We ran r2SCAN meta-GGA on NiAs-type TiS and found that its shear modulus is 82.2 GPa, its Young's modulus is 208 GPa, its Poisson ratio is 0.26, its density is 4.48 g/cm³, its hydrostatic bulk modulus is 143 GPa and its universal anisotropy index is 2.5. As measured, TiS (P63/mmc) has a density of 4.46 g/cm³.